Computed values

Calculations on an F atom (bonded to C; one of 6 alike) of intact adsorbed hexafluoroacetylacetone (enol) on aminated monoclinic HfO2(001), with 3.8 bridging NH2 and 3.8 bridging OH per nm² (coverage 0.95 per nm²) with PBEsol ΔSCF on r2SCAN+rVV10 geometries (remark: not checked against measurements; the surface is metastable, as it has a lower form; at best metastable, as a reacted form is lower; a bond of the surface opens) yield a F 1s chemical shift relative to F bonded to C in gas-phase Hhfac, mean over 6 alike atoms of -1.88 eV.